We ran PBE0-D3(BJ) on gaseous HfMe (remark: spin-orbit coupling is treated only roughly) and found that its Hf-C bond length (central atom to ligand) is 2.134 Å, its IAO charge on the central Hf is 0.34 e and its QTAIM charge on the central Hf is 0.55 e. We ran ωB97X-D3(BJ) on the reactant complex of the gas-phase reaction HfCpCl3 + SiCl(OSiH3)3 → HfCl4 + Si(OSiH3)3(cyclo[CHCHCHCHCH]) (singlet; second reactant: a molecular model of a chloride; surface modeled: silica) and found that its Hf-C internuclear distance for the bond broken in going from reactants to products is 2.47 Å, its hafnium-carbon bond order from Mayer analysis for the bond that the reaction breaks is 1.87, its Si-Cl internuclear distance for the bond broken in going from reactants to products is 2.05 Å, its silicon-chlorine bond order from Mayer analysis for the bond that the reaction breaks is 1.11, its separation of the hafnium and chlorine atoms between which the reaction forms a bond is 4.01 Å and its Mayer bond index of the Hf-Cl bond that the reaction creates is 0.04. When the transition state of the gas-phase reaction Hf(CH3O)(MeCp)2(CH3) + SiH3NHSiH3 → Hf(N(SiH3)2)(CH3O)(MeCp)(CH3) + MeCpH (singlet path; second reactant: a molecular model of an imide bridge; surface modeled: silicon nitride; MeCpH: 1-methylcyclopentadiene) is calculated with ωB97X-D3(BJ), the breaking Hf–C bond length is 2.66 Å, the Mayer bond order for the Hf-C bond being cleaved is 0.65, the breaking H–N bond length is 1.42 Å, the Mayer bond order for the H-N bond being cleaved is 0.27, the distance between the Hf and N atoms of the bond being made is 2.23 Å and the MBO of the forming Hf–N bond is 0.56. We ran ωB97X-D3(BJ) on the transition state of the gas-phase reaction Hf(CH3)2Cp2 + SiH(OSiH3)3 → Hf(Si(OSiH3)3)(CH3)2Cp + CpH (singlet path; second reactant: a molecular model of a hydride; surface modeled: silica) and found that its breaking Hf–C bond length is 2.53 Å, its Mayer bond order for the Hf-C bond being cleaved is 1.34, its breaking H–Si bond length is 2.39 Å, its Mayer bond order for the H-Si bond being cleaved is 0.09, its distance between the Hf and Si atoms of the bond being made is 2.71 Å and its MBO of the forming Hf–Si bond is 0.82. When the gas-phase reaction Hf(CH3)2Cp2 + Si(OH)(CH3)(OSiH3)2 → Hf(OSi(CH3)(OSiH3)2)(CH3)Cp2 + CH4 (second reactant: a molecular model of a silanol beside a methyl; surface modeled: a low-k organosilicate) is calculated with ωB97X-D3(BJ), the r(Hf–C) of the reacting bond in the first reactant is 2.25 Å, the MBO of the reacting Hf–C bond in reactant 1 is 1.07, the Hirshfeld charge q_Hf in reactant 1 is 0.53 e, the d(H–O) of the reacting bond in the second reactant is 0.96 Å and the BO_Mayer(H–O) of the reacting bond in reactant 2 is 0.93. We ran ωB97X-D3(BJ) on gaseous HfEtCl⁻ (doublet, anion of: chloro(ethyl)hafnium) and found that its Hf(center)–C(ligand) distance is 2.195 Å, its Hf–Cl distance is 2.432 Å and its C–Hf–Cl angle is 149 °. When the gas-phase reaction Hf(N(CH3)2)3Cp + SiH3OH → Hf(N(CH3)2)3(OSiH3) + CpH (second reactant: a molecular model of a lone silanol, in its smallest model; surface modeled: silica) is calculated with ωB97X-D3(BJ), the r(Hf–C) of the reacting bond in the first reactant is 2.51 Å, the MBO of the reacting Hf–C bond in reactant 1 is 1.60, the Hirshfeld charge q_Hf in reactant 1 is 0.63 e, the d(H–O) of the reacting bond in the second reactant is 0.96 Å and the BO_Mayer(H–O) of the reacting bond in reactant 2 is 0.94. We ran ωB97X-D3(BJ) on the transition state of the gas-phase reaction Hf(CH3O)3Cp + SiH(NH2)3 → HfH(CH3O)3 + Si(NH2)3(cyclo[CHCHCHCHCH]) (singlet path; second reactant: a molecular model of a hydride on nitride; surface modeled: silicon nitride) (remark: another of the model's groups binds in the highest saddle, which may lie too low) and found that its breaking Hf–C bond length is 2.76 Å, its Mayer bond order for the Hf-C bond being cleaved is 0.32, its breaking Si–H bond length is 1.61 Å, its Mayer bond order for the Si-H bond being cleaved is 0.56, its distance between the Hf and H atoms of the bond being made is 2.05 Å and its MBO of the forming Hf–H bond is 0.39. When the gas-phase reaction HfCpCl3 + cyclo[OSiH2OSiH2OSiH2] → Hf(OSiH2OSiH2OSiH2(cyclo[CHCHCHCHCH]))Cl3 (second reactant: a molecular model of a siloxane ring of three Si; surface modeled: silica) is calculated with ωB97X-D3(BJ), the r(Hf–C) of the reacting bond in the first reactant is 2.47 Å, the MBO of the reacting Hf–C bond in reactant 1 is 1.82, the Hirshfeld charge q_Hf in reactant 1 is 0.56 e, the d(Si–O) of the reacting bond in the second reactant is 1.64 Å, the BO_Mayer(Si–O) of the reacting bond in reactant 2 is 1.11 and the Si Hirshfeld charge (reaction site, second reactant) is 0.51 e. When gaseous HfPhCl3⁻ (doublet, anion of: trichloro(phenyl)hafnium) is calculated with ωB97X-D3(BJ), the Hf(center)–C(ligand) distance is 2.269 Å, the Hf(center)–Cl(ligand) distance is 2.423 Å, the smallest ∠(C–Hf–Cl) is 96 °, the θ$_{max}$(C–Hf–Cl) is 129 °, the smallest angle between two Hf–Cl bonds at the same Hf atom is 101 ° and the maximum bond angle θ(Cl-Hf-Cl) is 141 °. We ran ωB97X-D3(BJ) on the transition state of the gas-phase reaction Hf(MeCp)2(CH3)2 + HOSiH2OSiH2OH → Hf(OSiH2OSiH2OH)(MeCp)2(CH3) + CH4 (singlet path; second reactant: a molecular model of a pair of neighbouring silanols; surface modeled: silica) and found that its breaking Hf–C bond length is 2.52 Å, its Mayer bond order for the Hf-C bond being cleaved is 0.74, its breaking H–O bond length is 1.06 Å, its Mayer bond order for the H-O bond being cleaved is 0.58, its distance between the Hf and O atoms of the bond being made is 2.30 Å and its MBO of the forming Hf–O bond is 0.40. When the transition state of the gas-phase reaction Hf(CH3O)(MeCp)2(CH3) + C6H5OH → Hf(OC6H5)(CH3O)(MeCp)(CH3) + MeCpH (singlet path; second reactant: a molecular model of a phenolic hydroxyl; surface modeled: an oxidised carbon mask, or a resist; MeCpH: 1-methylcyclopentadiene) is calculated with ωB97X-D3(BJ), the breaking Hf–C bond length is 2.70 Å, the Mayer bond order for the Hf-C bond being cleaved is 0.54, the breaking H–O bond length is 1.21 Å, the Mayer bond order for the H-O bond being cleaved is 0.42, the distance between the Hf and O atoms of the bond being made is 2.15 Å and the MBO of the forming Hf–O bond is 0.50.